double perovskite Cs2AgSbBr6 in Fm-3m, #225 by HSE06 → volume per atom 36.2 Å³ per atom
MgSe in P4/nmm by HSE06+D3 → calculated minimum direct band gap 3.043 eV [measured: MgSe (zinc blende, F-43m): band gap 4.05 eV (300 K)]